Calculated properties

Task: estimate the r2SCAN result for BaPbTi₂O₆ (barium lead titanium oxide) (space group Pmm2, #25).
Answer: V/N 13.0 Å³/atom